AuInSe2 [P3m1] by PW91 => computed electronic band gap 0.00 eV